First-principles data

formula, case, method, remark, Zn 2p3/2 core-level shift with respect to the substrate line [eV]
fluorinated wurtzite ZnO(10-10) (F coverage 11.9 nm⁻²), "surface Zn atom (bonded to 3 O and 2 F; 1.4 Å below the adsorbate-free surface's top heavy atom) beside intact adsorbed aniline, θ = 0.75 nm⁻²", HSE06 ΔSCF on r2SCAN+rVV10 geometries, "its lab check passed, but had no case like this; the surface is metastable, as it has a lower form; a bond of the surface opens", 0.15